Calculated properties

| Compound | Space group | Case | Functional | Result |
|---|---|---|---|---|
| In$_2$O$_3$ | Ia$\bar{3}$, No. 206 | bixbyite structure, shear on (011) along [100], other stress components relaxed | DFT (r2SCAN) | volume strain ε$_V$ under 21% applied shear strain 1.0 %; volume strain ε$_V$ under 22.8% applied shear strain 1.3 %; volume strain ε$_V$ under 24.5% applied shear strain 1.9 %; volume strain ε$_V$ under 28% applied shear strain 3.8 % |
| BAs | F$\bar{4}$3m, No. 216 | one-dimensional strain normal to (110), laterally clamped | DFT (r2SCAN) | dilatation at 1.2% applied strain in tension 1.2 %; dilatation at 3% applied strain in tension 3.0 %; dilatation at 6% applied strain in tension 6.0 %; dilatation at 9% applied strain in tension 9.0 %; dilatation at 12% applied strain in tension 12.0 %; dilatation at 15% applied strain in tension 15.0 % |
| CdTe | F$\bar{4}$3m, No. 216 | shear plane (110), shear direction [001], remaining stresses zero | DFT (r2SCAN) | volume strain ε$_V$ under 1.4% applied shear strain 0.0 %; volume strain ε$_V$ under 3.5% applied shear strain 0.0 %; volume strain ε$_V$ under 7% applied shear strain -0.1 %; volume strain ε$_V$ under 10.5% applied shear strain -0.3 %; volume strain ε$_V$ under 14% applied shear strain -0.6 %; volume strain ε$_V$ under 17.5% applied shear strain -1.0 % |
| HfS$_2$ | P$\bar{3}$m1, No. 164 | 1T polytype, pulled in tension in the [2$\bar{1}$$\bar{1}$0] direction, other stresses relaxed | r2SCAN+rVV10 | dilatation at 1% applied strain in tension 0.6 %; dilatation at 2.5% applied strain in tension 1.5 %; dilatation at 5% applied strain in tension 2.9 %; dilatation at 7.5% applied strain in tension 4.2 %; dilatation at 10% applied strain in tension 5.3 %; dilatation at 12.5% applied strain in tension 6.1 % |
| Ru | Fm$\bar{3}$m, No. 225 | uniaxial tension along [100] superimposed on a constant hydrostatic pressure of 4 GPa, other stress components relaxed, stress and strain relative to the hydrostatic state | DFT (r2SCAN) | dilatation at 1% applied strain in tension 0.3 %; dilatation at 2.5% applied strain in tension 0.9 %; dilatation at 5% applied strain in tension 1.9 % |
| Mo | Im-3m | ordered alloy with La on 1 of 16 Mo sites, neutral Mo15La cell of symmetry Pm-3m, in tension along [100], other stresses relaxed | DFT (r2SCAN) | dilatation at 10.5% applied strain in tension 5.2 %; dilatation at 11.2% applied strain in tension 5.4 %; dilatation at 11.9% applied strain in tension 5.5 %; dilatation at 12.5% applied strain in tension 5.6 % |
| MoP | P-6m2 | WC-type structure, in tension along [0001], other stresses relaxed | DFT (r2SCAN) | dilatation at 1% applied strain in tension 0.4 %; dilatation at 2.5% applied strain in tension 1.0 %; dilatation at 5% applied strain in tension 2.1 %; dilatation at 7.5% applied strain in tension 3.0 %; dilatation at 10% applied strain in tension 3.6 %; dilatation at 12.5% applied strain in tension 3.7 % |